Crystal  System  Theory  Remark  Result
the aqueous cleavage of the Zr-O bond of Zr(OH)3-OSi(OH)3 (a cluster model of a silicate of Zr) by HF2⁻  3 further explicit waters, etchant at 1 mol/L, a path on which the metal first binds the new group  PBE0-D3(BJ)/SMD//B3LYP-D4  this method missed its lab check; includes the metal's uptake of water; the metal may hold too few waters; forms with a further bridge, which can be much lower, were left out  Gibbs free energy of the first transition state (Zr-F bond formation) relative to the separated reactants at 25 °C -6.8 kJ mol⁻¹; ΔG_TS2 relative to the free reactants (Zr-F bond forming, T = 25 °C) -33.8 kJ mol⁻¹
aqueous reaction Si(NH₂)₂(OH)-N(SiH₃)₂ + HF + H₃PO₄ (Si–N cleavage, silicon nitride cluster model)  with 3 extra water molecules treated explicitly, 1 mol L⁻¹ preassembled etchant, via an associative pathway  ωB97M-V/C-PCM//B3LYP-D4  this method missed its lab check; in ωB97M-V/SMD it lies below a neighboring minimum, so is no barrier from that side  Gibbs free energy of the first transition state (Si-O bond formation) relative to the separated reactants at 25 °C 7.5 kJ mol⁻¹
aqueous-phase oxidation of GeH₂(OH)-SGeH₃ (a model cluster for GeS₂) with H₂O₂ at the Ge-S bond  multistep oxidation in 1 M etchant with 3 extra explicit solvent waters  LC-ωPBE-D3(BJ)/SMD//B3LYP-D4  this method missed its lab check  first transition-state Gibbs energy relative to separated reactants for S–O formation and O–O dissociation at 25 °C 183.7 kJ mol⁻¹; Gibbs energy of the first intermediate relative to the separated reactants (with the bond whole after the oxidant has split, 25 °C) -56.4 kJ/mol; ΔG(TS2, 2 H transfers) vs. separated reactants at 25 °C -48.7 kJ mol⁻¹
Al–O cleavage of [Al(OH)₃-OSi(OH)₃]⁻(aq) by HF₂⁻(aq) (Al silicate cluster model)  1 M etchant, 3 more waters treated explicitly, bond from the metal to the incoming group forms first  ωB97M-V/C-PCM//B3LYP-D4  this method missed its lab check; continuum solvation is poor at so high a charge; includes the metal's uptake of water; the metal may hold too few waters; forms with a further bridge, which can be much lower, were left out  relative Gibbs energy of TS1 (Al-F bond forming and H transfer, 25 °C, separated reactants taken as zero) 27.1 kJ mol⁻¹; ΔG_TS2 relative to the free reactants (Al-F bond forming, T = 25 °C) -7.3 kJ mol⁻¹
H₃O⁺ acid hydrolysis of the Si-H bond in Si(SiH₃)₂F-H in aqueous solution (Si cluster model)  3 extra explicit H2O, [etchant] = 1 M, associative pathway  LC-ωPBE-D3(BJ)/SMD//B3LYP-D4  this method missed its lab check; no saddle was found, so a constrained structure stands in for it; probably too high, as the hydronium must stay beside the bond  Gibbs free energy of the first transition state (Si-O bond formation) relative to the separated reactants at 25 °C 75.7 kJ mol⁻¹
Ti(OH)₃-NHTi(OH)₃ + NH₃ reaction in water (Ti–N cleavage, cluster model of an oxidized Ti nitride surface)  1 M etchant, 3 more waters treated explicitly, bond from the metal to the incoming group forms first  PBE0-D3(BJ)/SMD//B3LYP-D4  this method missed its lab check; includes the metal's uptake of water; the metal may hold too few waters; forms with a further bridge, which can be much lower, were left out  Gibbs free energy of the first transition state (Ti-N bond formation) relative to the separated reactants at 25 °C 5.9 kJ mol⁻¹; Gibbs free energy change from the separated reactants to the product complex at 25 °C -70.0 kJ mol⁻¹
the aqueous cleavage of the Zr-O bond of ZrF3-OZr(OH)3 (a cluster model of ZrO2) by HF with H3O⁺  3 further explicit waters, etchant at 1 mol/L, its parts already together, a path on which the metal first binds the new group  PBE0-D3(BJ)/SMD//B3LYP-D4  this method missed its lab check; includes the metal's uptake of water; the metal may hold too few waters; forms with a further bridge, which can be much lower, were left out  relative Gibbs energy of TS1 (Zr-F bond forming and H transfer, 25 °C, separated reactants taken as zero) -72.9 kJ mol⁻¹; Gibbs free energy change from the separated reactants to the bond-intact intermediate bearing a new non-water ligand on the metal center at 25 °C -140.4 kJ mol⁻¹; relative free energy of TS2 at 25 °C (Zr-O cleavage, separated reactants taken as zero) -96.9 kJ mol⁻¹
oxidation of the Si-Si bond in the SiH₃-SiH₃ cluster (a model for silicon) by the HO₂⁻ anion in aqueous medium  etchant 1 mol dm⁻³, 1 additional explicit solvent water, stepwise oxidation  LC-ωPBE-D3(BJ)/SMD//B3LYP-D4  this method missed its lab check; in ωB97M-V/SMD it lies below a neighboring minimum, so is no barrier from that side; with so few waters the separated reactants lie too high, so the etchant seems too reactive  Gibbs free energy of the first transition state (Si-O bond formation) relative to the separated reactants at 25 °C 31.1 kJ mol⁻¹
aqueous-phase hydrolysis of the In-Sb linkage by water in the In(OH)₂(H₂O)-SbH₂ cluster representing InSb  hydrolysis in pure water, 3 additional explicit water molecules  PBE0-D3(BJ)/SMD//B3LYP-D4  this method missed its lab check; includes the metal's uptake of water; the metal may hold too few waters  Gibbs energy of the first transition state relative to the separated reactants (2 In-O bonds form and In-Sb breaks, 25 °C) 117.6 kJ/mol; Gibbs energy of the intermediate relative to the separated reactants, with the bond broken and no new group other than water on the metal, 25 °C 101.9 kJ mol⁻¹; G_rel of the 2nd TS (H transfer, 25 °C, reference: reactants at infinite separation) 120.5 kJ mol⁻¹
the aqueous cleavage of the Si-C bond of SiF3-CF3 (a cluster model of a low-k film, as made or after a plasma) by HF2⁻  3 further explicit waters, etchant at 1 mol/L, associative path  LC-ωPBE-D3(BJ)/SMD//B3LYP-D4  this method missed its lab check; no saddle was found, so a constrained structure stands in for it  Gibbs free energy of the first transition state (Si-F bond formation) relative to the separated reactants at 25 °C 32.0 kJ mol⁻¹
aqueous Si-N acid hydrolysis of Si(OH)₃-NHSiH₃ (SiN cluster model) with H₃O⁺  without additional explicit water molecules, etchant 1 mol L⁻¹, associative route  DLPNO-CCSD(T)/CBS//B3LYP-D4 plus ωB97M-V/SMD solvation  this method missed its lab check; no saddle was found, so a constrained structure stands in for it; with so few waters the separated reactants lie too high, so the etchant seems too reactive  Gibbs free energy of the first transition state (Si-O bond formation) relative to the separated reactants at 25 °C -23.2 kJ mol⁻¹
aqueous cleavage of the Ga-O bond of [Ga(OH)3-OSi(OH)3]⁻ (a cluster model of a silicate of Ga) by HF with H3O⁺  3 more waters included explicitly, 1 mol dm⁻³ etchant with its components already associated, metal first takes up the new ligand  ωB97M-V/C-PCM//B3LYP-D4  this method missed its lab check; includes the metal's uptake of water; the metal may hold too few waters; forms with a further bridge, which can be much lower, were left out  Gibbs free energy of the first transition state (Ga-F bond formation) relative to the separated reactants at 25 °C -41.2 kJ mol⁻¹
breaking of the Ga-As bond in a cluster model of GaAs, Ga(OH)₂(H₂O)-AsH₂, on reaction with OH⁻ in the aqueous phase  no extra explicit waters, [etchant] = 1 mol/L, by hydrolysis  PBE0-D3(BJ)/SMD//B3LYP-D4  this method missed its lab check; includes the metal's uptake of water; the metal may hold too few waters; with so few waters the separated reactants lie too high, so the etchant seems too reactive  free energy of TS1 (forming Ga-O, breaking Ga-As) relative to isolated reactants at 25 °C 0.5 kJ mol⁻¹
Si–O bond cleavage in SiF₃-OSi(OH)₃ (a cluster model of SiO₂) by H₃PO₄ together with H₃O⁺ in aqueous solution  with 3 extra water molecules treated explicitly, 1 mol L⁻¹ preassembled etchant, via an associative pathway  r²SCAN-D4/SMD//B3LYP-D4  this method missed its lab check; in ωB97M-V/SMD it lies below a neighboring minimum, so is no barrier from that side  relative Gibbs energy of TS1 (Si-O bond forming and H transfer, 25 °C, separated reactants taken as zero) 27.0 kJ mol⁻¹
Si-N bond breaking by H₃PO₄(aq) in a cluster model of polysilazane or H-rich silicon nitride (SiH₃-NHSiH₃)  3 extra explicit H2O, [etchant] = 1 M, associative pathway  LC-ωPBE-D3(BJ)/SMD//B3LYP-D4  this method missed its lab check; no saddle was found, so a constrained structure stands in for it  Gibbs free energy of the first transition state (Si-O bond formation) relative to the separated reactants at 25 °C 53.6 kJ mol⁻¹
Si–C bond cleavage by aqueous F⁻ in the low-k organosilicate cluster model SiF₃-CH₃  6 extra explicit H2O, [etchant] = 1 M, associative pathway  LC-ωPBE-D3(BJ)/SMD//B3LYP-D4  this method missed its lab check; no saddle was found, so a constrained structure stands in for it  Gibbs free energy of the first transition state (Si-F bond formation) relative to the separated reactants at 25 °C 25.2 kJ mol⁻¹
aqueous oxidation of the Si-B bond of SiF3-BH3⁻ (a cluster model of boron-doped silicon) by peracetic acid  multistep oxidation in 1 M etchant with 3 extra explicit solvent waters  PBE0-D3(BJ)/SMD//B3LYP-D4  this method missed its lab check; in ωB97M-V/SMD it lies below a neighboring minimum, so is no barrier from that side  relative Gibbs free energy of TS1 (Si-O bond forming and 2 H transfers, 25 °C, separated reactants set to zero) 90.5 kJ mol⁻¹
aqueous PAA/HF oxidation of the edge SiHF-Si bond on an H-terminated Si10 cage representing Si(100)  3 extra explicit H2O, preassociated etchant at 1 mol/L, multistep oxidation  ωB97M-V/SMD//B3LYP-D4  this method missed its lab check; in ωB97M-V/SMD it lies below a neighboring minimum, so is no barrier from that side  relative Gibbs energy of TS1 (Si-O bond forming and H transfer, 25 °C, separated reactants taken as zero) 41.9 kJ mol⁻¹
aqueous H₂SO₅ oxidation of Si–H in Si(OSiH₃)₃-H, a native-oxide-on-silicon cluster model  3 extra explicit H2O, preassociated etchant at 1 mol/L, multistep oxidation  ωB97M-V/SMD//B3LYP-D4  this method missed its lab check; a structure keeps a stray imaginary mode  relative Gibbs free energy of TS1 (Si-O bond forming and 2 H transfers, 25 °C, separated reactants set to zero) 89.7 kJ mol⁻¹
aqueous HCl etching of the Hf–O bond of Hf(OH)₃-OTi(OH)₃ (cluster model of doped/mixed HfO₂)  3 more waters included explicitly, 1 mol dm⁻³ etchant with its components already associated, metal first takes up the new ligand  LC-ωPBE-D3(BJ)/SMD//B3LYP-D4  this method missed its lab check; includes the metal's uptake of water; the metal may hold too few waters; forms with a further bridge, which can be much lower, were left out  Gibbs free energy of the first transition state (Hf-Cl bond formation) relative to the separated reactants at 25 °C -34.4 kJ mol⁻¹; relative free energy ΔG of IM1 at 25 °C (bond still intact, new ligand other than water at the metal centre, separated reactants taken as zero) -71.5 kJ mol⁻¹; ΔG(TS2, 2 H transfers) vs. separated reactants at 25 °C -25.7 kJ mol⁻¹; ΔG of the second intermediate vs. separated reactants (bond intact, new ligand other than H2O on the metal, 25 °C) -36.9 kJ mol⁻¹; free energy at 25 °C of the third activated complex (cleavage of the Hf-O bond) with the separated reactants taken as zero -21.1 kJ mol⁻¹
the aqueous oxidation of the Si-Ge bond of SiH2-Ge on an edge of a ten-atom cage cut from silicon and capped with H, as on a (100) face, with Si elsewhere (a cluster model of SiGe) by H2O2  3 further explicit waters, etchant at 1 mol/L, multistep oxidation  ωB97M-V/C-PCM//B3LYP-D4  this method missed its lab check; in ωB97M-V/SMD it lies below a neighboring minimum, so is no barrier from that side  relative Gibbs free energy of TS1 (Si-O bond forming and 2 H transfers, 25 °C, separated reactants set to zero) 104.0 kJ mol⁻¹
F⁻ attack, with NH₄⁺, on the Si-Si bond of SiHF-Si in water, at an edge site of a ten-atom Si cluster capped with H that models a Si(100) surface  with 3 extra water molecules treated explicitly, 1 mol L⁻¹ preassembled etchant, via an associative pathway  PBE0-D3(BJ)/SMD//B3LYP-D4  this method missed its lab check; no saddle was found, so a constrained structure stands in for it  Gibbs free energy of the first transition state (Si-F bond formation) relative to the separated reactants at 25 °C 32.3 kJ mol⁻¹
aqueous cleavage of the Hf-N bond of Hf(NH2)3-NHHf(NH2)3 (a cluster model of a nitrogen-rich nitride of Hf) by H2O2 (keeping its O-O bond)  1 M etchant, 3 more waters treated explicitly, bond from the metal to the incoming group forms first  ωB97M-V/C-PCM//B3LYP-D4  this method missed its lab check; in ωB97M-V/SMD it lies below a neighboring minimum, so is no barrier from that side; includes the metal's uptake of water; the metal may hold too few waters; forms with a further bridge, which can be much lower, were left out  Gibbs free energy of the first transition state (Hf-O bond formation) relative to the separated reactants at 25 °C -301.7 kJ mol⁻¹
oxidation of the Si–H bond in the silicon cluster model SiH(SiH₃)F–H by aqueous H₂O₂  multistep oxidation in 1 M etchant with 3 extra explicit solvent waters  PBE0-D3(BJ)/SMD//B3LYP-D4  this method missed its lab check; in ωB97M-V/SMD it lies below a neighboring minimum, so is no barrier from that side  relative Gibbs energy of TS1 (Si-O bond forming and H transfer, 25 °C, separated reactants taken as zero) 31.4 kJ mol⁻¹